Computed values

| Compound | Space group | Method | Remark | Direction-averaged hole mass m<sub>h</sub> (harmonic mean) [m_e] |
|---|---|---|---|---|
| orthorhombic Ca<sub>2</sub>SnSe<sub>2</sub>S<sub>2</sub> | No. 55 | GGA-PBEsol | doubtful: the gap is so narrow that the bands may be inverted | 0.477 |
| K2PBr5 | I4mm | r2SCAN meta-GGA | - | 2.174 |